- SbNO2F6 [Cmmm], at 4 GPa: r2SCAN+D3(BJ) median ħω of optical transitions 11.74 eV
- orthorhombic SnGaCuSe4 [Imma, #74]: r²SCAN median ħω of optical transitions 3.768 eV
- triclinic SnLi4SiS6 [P1, #1], +3% uniaxial strain along [100]: r²SCAN median ħω of optical transitions 7.005 eV, energy relative to the unstrained structure 2.763 meV atom⁻¹, stress along the uniaxial loading direction (positive for tension) 1.565 GPa
- CsTaAs2O8 [C2/m]: TASK median ħω of optical transitions 10.88 eV
- CuAu-ordered CuInS2 [P-4m2], -1.6% biaxial strain in the (001) plane: r²SCAN median ħω of optical transitions 4.655 eV, energy relative to the unstrained structure 3.085 meV atom⁻¹, mean in-plane stress (negative in compression) -1.360 GPa
- akimotoite (MgSiO3) [R-3], +3% biaxial strain in the (11-20) plane, other dimensions held: GGA-PBEsol median ħω of optical transitions 12.14 eV, energy relative to the unstrained structure 20.69 meV atom⁻¹, mean in-plane stress (negative in compression) 12.09 GPa
- triclinic GaAlCs2C4O12 [P-1, #2], +2% uniaxial strain along [100]: r²SCAN median ħω of optical transitions 13.14 eV, energy relative to the unstrained structure 1.948 meV atom⁻¹, stress along the uniaxial loading direction (positive for tension) 2.513 GPa
- orthorhombic Cd2Zn2S2SeTe [Fmm2, #42]: GAM median ħω of optical transitions 4.772 eV, total energy with respect to the C2-ordered phase 9.650 meV atom⁻¹
- antiperovskite Sr3GeO [Pnma, #62]: GGA-PBEsol median ħω of optical transitions 1.860 eV
- Ag3NbSe3Te [R3m]: TASK median ħω of optical transitions 5.011 eV
- cinnabar-type CdTe: GGA-PBEsol median ħω of optical transitions 3.203 eV
- trigonal Ba3As2S8 [P-3m1, #164]: HLE16 median ħω of optical transitions 6.506 eV
- chalcopyrite AgGaSe2 [I-42d], +3.38% shear strain between [001] and [110]: GGA-PBEsol median ħω of optical transitions 3.749 eV, energy relative to the unstrained structure 2.032 meV atom⁻¹, τ 0.796 GPa
- monoclinic MgCa4SrO6 [C2/m, #12]: GGA-PBEsol median ħω of optical transitions 8.743 eV
- orthorhombic Lu2O3 [Cmcm, #63], -3% biaxial strain in the (010) plane, other dimensions held: r²SCAN median ħω of optical transitions 9.830 eV, energy relative to the unstrained structure 33.98 meV atom⁻¹, mean in-plane stress (negative in compression) -14.33 GPa
- tetragonal MgC2 [P4_2/mnm, #136], +1.6% biaxial strain in the (001) plane: MGGAC median ħω of optical transitions 7.657 eV
- Pb4GeS5 [I4], -2.4% biaxial strain in the (001) plane: r2SCAN+rVV10 median ħω of optical transitions 3.079 eV, energy relative to the unstrained structure 15.24 meV atom⁻¹, mean in-plane stress (negative in compression) -4.260 GPa
- MoSi2 [P6422], on the lattice of TaSi2: GGA-PBEsol median ħω of optical transitions 2.358 eV
- orthorhombic AgC4N3 [Ima2, #46]: r2SCAN+rVV10 median ħω of optical transitions 6.815 eV
- tetragonal AlYO2S [P4mm, #99], -3.6% biaxial strain in the (001) plane, other dimensions held: r²SCAN median ħω of optical transitions 8.695 eV, energy relative to the unstrained structure 48.92 meV atom⁻¹, mean in-plane stress (negative in compression) -16.00 GPa
- RuO4 [C2/c], +1.5% uniaxial strain along [100]: r2SCAN+D3(BJ) median ħω of optical transitions 4.713 eV, energy relative to the unstrained structure 0.291 meV atom⁻¹, stress along the uniaxial loading direction (positive for tension) 0.442 GPa
- monoclinic GaScCl6 [C2, #5]: TM median ħω of optical transitions 8.555 eV
- tetragonal ZnTl2F4 [I4/mmm, #139], -1% biaxial strain in the (001) plane: GGA-PBEsol median ħω of optical transitions 7.036 eV, energy relative to the unstrained structure 1.168 meV atom⁻¹, mean in-plane stress (negative in compression) -0.852 GPa
- Ag3P11 [Cm], -2% biaxial strain in the (100) plane: r²SCAN median ħω of optical transitions 4.167 eV, energy relative to the unstrained structure 6.425 meV atom⁻¹, mean in-plane stress (negative in compression) -2.515 GPa
- AgAuBr4 [C2/m]: r2SCAN+D3(BJ) median ħω of optical transitions 1.121 eV
- scheelite-type HfGeO4, +1.2% biaxial strain in the (110) plane: r²SCAN median ħω of optical transitions 10.00 eV, energy relative to the unstrained structure 3.159 meV atom⁻¹, mean in-plane stress (negative in compression) 4.493 GPa
- Xe [Fm-3m]: DFT-LDA median ħω of optical transitions 9.575 eV, ΔE vs. BCC -12.08 meV atom⁻¹
- trigonal MgHgTe2 [P3m1, #156]: GGA-PBEsol median ħω of optical transitions 3.117 eV
- orthorhombic Cd3BeSe2Te2 [Pmm2, #25], on the lattice of BeHg3Se2Te2: GGA-PBEsol median ħω of optical transitions 4.457 eV
- Hg2GeS4 [I-42m]: r²SCAN median ħω of optical transitions 5.090 eV
- orthorhombic CS2 [Cmce, #64], -2.4% biaxial strain in the (001) plane: r2SCAN+D3(BJ) median ħω of optical transitions 4.363 eV, energy relative to the unstrained structure 0.318 meV atom⁻¹, mean in-plane stress (negative in compression) -0.096 GPa
- tetragonal SnMg2SiN4 [I-42m, #121], +1% uniaxial strain along [001], other dimensions held: r²SCAN median ħω of optical transitions 7.599 eV, energy relative to the unstrained structure 0.831 meV atom⁻¹, stress along the uniaxial loading direction (positive for tension) 2.496 GPa